Formula  Space group  Method  Remark  Bulk over shear modulus  Longitudinal sound speed [km/s]  Transverse sound speed [km/s]  Mean sound speed [km/s]  Debye temperature [K]  Minimum lattice thermal conductivity [W/(m K)]
Ta2Cr  I4/mmm  r2SCAN  metallic, and in good metals electrons carry most of the heat  2.93  4.60  2.23  2.50  297  0.80
Sc2Si  Pnma  r2SCAN  metallic, and in good metals electrons carry most of the heat  1.69  6.88  3.96  4.39  478  1.1